Computed values

formula, symmetry, case, theory, remark, result
otherwise clean Ge(111)2×2 with adatoms, -, "reaction CH3* + H* → CH4(g) (recombinative desorption) at an adatom and the nearest rest atom (Ge-CH3 and Ge-H), 1.66 nm² supercell", transition-state theory on HSE06-D3(BJ)//r²SCAN+rVV10, r2SCAN+rVV10 missed its lab check on barriers, log10 of the rate constant of crossing the barrier in s⁻¹ (300 °C) -7.6; log10 of the rate constant of crossing the barrier in s⁻¹ (400 °C) -4.5; log10 of the rate constant of crossing the barrier in s⁻¹ (500 °C) -2.2
InAlP2 (P-4m2) with S on 3.12% of the P sites (6.8×10²⁰ cm⁻³), -, "ordered alloy, periodic array of neutral dopants, at the undoped r2SCAN lattice, no spin-orbit coupling", LAK on r²SCAN geometries, not checked against measurements, Fermi level above the conduction band edge (undoped host with as many electrons in rigid bands) 0.248 eV; density of states at the Fermi level (undoped host with as many electrons in rigid bands) 5.2e+21 per eV per cm³
Al₂Cu, #140, "randomly distributed substitutional Zn on Al sites, Al-site fraction 37%, overall site fraction 24.8/100, no phonons, direction-averaged", PBEsol + Kubo-Greenwood, -, residual resistivity 9.5 μΩ cm; residual resistivity per defect concentration 0.38 μΩ cm per % of sites
CuCl (bulk), F-43m, etch reaction CuCl(s) + CF3COOH(g) → Cu(CF3COO)(g) + HCl(g), r²SCAN+rVV10, -, overall reaction energy per atom removed 3.27 eV
paired Nb_W and O_Se substitutionals at adjacent sites in free-standing monolayer 2H-WSe₂, -, -, hybrid DFT (HSE06), depends on the cell's size; the carrier is lower when delocalised; such values missed their lab check, transition level above valence band (+1/0) -0.28 eV; transition level below conduction band (+1/0) 2.35 eV; transition level relative to the vacuum level (+1/0) -5.75 eV
restructured model of amorphous Si₃N₄ containing NH₂ and NH, -, "one impact of a neutral 25 eV Ne atom, incident along the normal, aimed at a point 0.1 Å from the highest Si atom, on a line that passes 0.60 Å from H 0.7 Å above the top and 0.66 Å from N at the top, slab at 0 K, at the moment of the greatest force on the projectile", r²SCAN molecular dynamics, "one trajectory, not a mean; a learned potential made the glass", "force on the projectile 24.7 eV/Å; distance from the projectile to the nearest N atom 1.46 Å; depth of the projectile (below the host's highest atom, negative above it) -1.02 Å; kinetic energy of the projectile 10.59 eV"
interstitial Ni in amorphous SrTiO₃, -, "charge state +2, averaged over cells", DD-PBE0 on r²SCAN geometries, not checked against measurements; a learned potential made the glass, barrier to migrate 10 Å from its lowest site 2.22 eV
ZrSi2, Cmcm, "free-standing 0.59 nm diameter [001] nanowire, 6 atoms per repeat, as Zr2Si4", DFT (r2SCAN), "this method missed its lab check on elements' work functions; magnetic here, unlike the bulk, perhaps spuriously", work function 4.23 eV
BAs, #216, "In_B at the As core of the 90° Shockley partial dislocation, Burgers vector 1/6⟨112⟩, line along ⟨110⟩, glide plane (111), core structure: glide set, with the double-period reconstruction, one defect per 13.5 Å of line", DFT (r2SCAN), -, "distance from In to its nearest atom (at the core, charge -2) 2.47 Å; Löwdin charge of In (at the core, charge -2) 0.15 e; distance of its best site from the core's centre (charge -2) 3.3 Å; excess Voronoi volume of its best site in the clean core (charge -2) 9.9 %"
phosphosilicate glass (PSG) with P:Si = 1:8 (Si₃₂P₄O₇₄ model), -, "reaction P=O + HCl → P(Cl)-OH of one molecule with one P=O bond, for a typical P=O bond of 1.45 Å, d(P–O) = 1.45, 1.55, 1.55, 1.59 Å at the attacked P, doubly bonded O coordinated to 1 P", transition-state theory on r²SCAN+rVV10, "not checked against measurements; the glass is a bond-switching model; may be several orders of magnitude too high; rough, as the saddle's unstable mode wasn't resolved; no tunnelling or back reaction", "log10 of the rate constant in s⁻¹ (once the molecule is beside the bond, 25 °C) -14.1; log10 of the rate per bond in s⁻¹ (in equilibrium with the gas at 1 bar, 25 °C) -16.4"
monoclinic HfO₂, #14, "yttrium substituting for hafnium next to nitrogen substituting for oxygen, charge +3, spin 1/2, on the O site with 3 Hf at a mean 2.08 Å, about C1 symmetry, nucleus: O with 1 N at 1.36 Å and 3 Hf at 2.26 to 2.36 Å, 1.36 Å from the atom with the most spin", hybrid DFT (HSE06), -, isotropic ¹⁷O hyperfine coupling a -13.7 MHz; axial ¹⁷O hyperfine coupling b (A∥ = a + 2b) -21.9 MHz; quadrupole coupling eQVzz/h of ¹⁷O -12.3 MHz; field-gradient asymmetry η 0.41; net spin on the atom (in its Voronoi cell) 0.112 electrons; net s spin on the atom (in its PAW sphere) 0.002 electrons
α-Al₂O₃, #167, "silicon substituting for aluminum next to silicon substituting for aluminum, charge +1, spin 1/2, about C1 symmetry, nucleus: O with 3 Al at 1.80 to 1.91 Å, 2.3 Å from the atom with the most spin", hybrid DFT (HSE06), this charge is never the stable one, principal ¹⁷O hyperfine value (smallest in size) -81.5 MHz; principal ¹⁷O hyperfine value (middle in size) -81.6 MHz; principal ¹⁷O hyperfine value (largest in size) -117 MHz; core-polarization part of the isotropic ¹⁷O hyperfine coupling 8.01 MHz
reaction Rh(acac)(cod)* → Rh(cyclo[CH2CH2CHCHCH2CHCHCH])(acac)* + H* on Rh(111) precovered with 5.7 NH per nm², -, "1.57 nm² cell, acac: acetylacetonate, cod: 1,5-cyclooctadiene", optB88-vdW//rev-vdW-DF2, the same calculation in rev-vdW-DF2 missed its lab check on clean surfaces' barriers; any barrier to entering the layer is left out, energy of the transition state relative to the gas-phase reactant 0.35 eV
zinc blende Ge₀.₅Si₀.₅, #216, "nitrogen interstitial defect, ordered approximant, net defect charge +1 e", DFT (r2SCAN), "rough, as its electronic state depends on the k-points", distance from N to Si (the 2 nearest Si) 1.76 Å; stretching force constant between N and Si (the 2 nearest Si) 14.6 eV/Å²; distance from N to Ge (the nearest Ge) 1.86 Å; stretching force constant between N and Ge (the nearest Ge) 16.2 eV/Å²
InAlP2, P-4m2, Cr on In's site, DD-RSH-CAM, this method missed its lab check, highest stable charge 0.00 e; lowest stable charge -1 e
H-covered 3C-SiC(001)-2×1, -, "reaction SiH4(g) + H* → SiH3* + H2(g) (exchange with a surface group; the molecule's Si atom gives one of its own H atoms to the leaving group, and takes the surface's) at a surface Si atom, 1.52 nm² cell", transition-state theory on ωB97M-V//r²SCAN+rVV10, not checked against measurements, "log10 of the rate of crossing the barrier in s⁻¹ (from the gas at 1 Torr, per free site, 1100 °C) -2.5; log10 of the rate of crossing the barrier in s⁻¹ (from the gas at 1 Torr, per free site, 1350 °C) -1.1; log10 of the rate of crossing the barrier in s⁻¹ (from the gas at 1 Torr, per free site, 1600 °C) -0.1"